Simulation summary

Within r²SCAN+rVV10, a-Si<sub>0.337</sub>C<sub>0.663</sub>:H (5 at.% H, 2.841 g/cm3) (remark: a learned potential made the glass; this method failed its lab check; its conductivities tend to be low) is found to have an Allen–Feldman thermal conductivity κ<sub>AF</sub> at T = 100 K of 0.479 W/mK, an Allen–Feldman thermal conductivity κ<sub>AF</sub> at T = 150 K of 0.780 W/mK, an Allen–Feldman thermal conductivity κ<sub>AF</sub> at T = 200 K of 1.00 W/mK, an Allen–Feldman thermal conductivity κ<sub>AF</sub> at T = 250 K of 1.16 W/mK, an Allen–Feldman thermal conductivity κ<sub>AF</sub> at T = 400 K of 1.41 W/mK and an Allen–Feldman thermal conductivity κ<sub>AF</sub> at T = 500 K of 1.49 W/mK.
Within r²SCAN+rVV10, amorphous Ge27As20Te53 (remark: a learned potential made the glass; this method failed its lab check; its conductivities tend to be low) is found to have an Allen–Feldman thermal conductivity κ<sub>AF</sub> at T = 100 K of 0.129 W/mK, an Allen–Feldman thermal conductivity κ<sub>AF</sub> at T = 150 K of 0.134 W/mK, an Allen–Feldman thermal conductivity κ<sub>AF</sub> at T = 200 K of 0.136 W/mK, an Allen–Feldman thermal conductivity κ<sub>AF</sub> at T = 250 K of 0.137 W/mK, an Allen–Feldman thermal conductivity κ<sub>AF</sub> at T = 400 K of 0.138 W/mK and an Allen–Feldman thermal conductivity κ<sub>AF</sub> at T = 500 K of 0.139 W/mK.